Computed values

* Sn2SeSC2N2F2 (No. 31): r2SCAN+rVV10 enthalpy of mixing ΔH_mix from the Pnma end members SnSCNF and SnSeCNF 0.081 meV/atom